PW91 predicts that hexagonal CrN (No. 187) has an average DOS within approximately ±0.2 eV of the Fermi level of 0.710 states/eV per atom and an average Fermi velocity of 3.304 10⁵ m/s.
r2SCAN predicts that orthorhombic TaSi2 (No. 70) has an average DOS within approximately ±0.2 eV of the Fermi level of 0.234 states/eV per atom.
r2SCAN predicts that PbVGe2 (P-4m2) (on the lattice of PbSiGe2) has an average DOS within approximately ±0.2 eV of the Fermi level of 0.598 states/eV per atom, an average Fermi velocity of 2.723 10⁵ m/s, a spin polarisation near the Fermi level of 64.88 % and a largest on-site spin moment of 1.217 Bohr magnetons.
LDA gives 1T-NiTe2 (P-3m1) an average DOS within approximately ±0.2 eV of the Fermi level of 0.536 states/eV per atom and an average Fermi velocity of 6.163 10⁵ m/s.
PBE predicts that hexagonal SiGe (No. 194) has an average DOS within approximately ±0.2 eV of the Fermi level of 0.371 states/eV per atom, a GH of 26.58 GPa, a VRH Young's modulus of 71.06 GPa and a ΔE relative to P3m1 of 320.0 meV/atom.
PBEsol gives orthorhombic CoAgGe2 (No. 31) (at 3 GPa) an average DOS within approximately ±0.2 eV of the Fermi level of 0.386 states/eV per atom.
r2SCAN predicts that cubic MnAl3 (No. 221) has an average DOS within approximately ±0.2 eV of the Fermi level of 0.460 states/eV per atom, an average Fermi velocity of 6.756 10⁵ m/s, a spin polarisation near the Fermi level of -8.48 % and a largest on-site spin moment of 3.291 Bohr magnetons.
WC predicts that orthorhombic TiTaO4 (No. 65) has an average DOS within approximately ±0.2 eV of the Fermi level of 0.536 states/eV per atom, a spin polarisation near the Fermi level of 44.37 % and a largest on-site spin moment of 0.443 Bohr magnetons.
r2SCAN gives MnCoB4 (Pmm2) (+2.4% biaxial strain in the (001) plane) an average DOS within approximately ±0.2 eV of the Fermi level of 0.244 states/eV per atom.
PBEsol gives monoclinic GeSi2C2Sn (No. 8) (+0.75% biaxial strain in the (100) plane) an average DOS within approximately ±0.2 eV of the Fermi level of 0.115 states/eV per atom, a strain-induced change in total energy of 1.420 meV/atom and an average in-plane normal stress (+ tensile, − compressive) of 2.027 GPa.
PBEsol predicts that orthorhombic CoNi2Si6 (No. 71) (-1% biaxial strain in the (001) plane) has an average DOS within approximately ±0.2 eV of the Fermi level of 0.141 states/eV per atom, a strain-induced change in total energy of 2.730 meV/atom and an average in-plane normal stress (+ tensile, − compressive) of -3.492 GPa.
r²SCAN+rVV10 predicts that orthorhombic W6Ag (No. 69) (+1.6% biaxial strain in the (100) plane, other dimensions held) has an average DOS within approximately ±0.2 eV of the Fermi level of 0.498 states/eV per atom.